Computed values

Compound & System & Method & Relative energy vs. the P63mc polymorph [meV per atom] \\
\hline
2H-carborundum & started as wurtzite & r²SCAN-L & 5.10 \\